{"compound": "amorphous form of InGaZnO4", "system": "O atom (bonded to 2 In, 1 Ga and 1 Zn; 2.85 Å from the defect) at interstitial H (charge +1; as a hydroxyl; nearest metals Zn at 2.2 Å, Ga at 2.4 Å, In at 2.7 Å, Ga at 2.8 Å and In at 2.9 Å)", "method": "DFT (r2SCAN)", "remark": "such values missed their lab check; a learned potential made the glass", "nuclear quadrupole coupling constant C_Q of ¹⁷O [MHz]": -1.61, "asymmetry parameter of the nuclear quadrupole interaction": 0.87}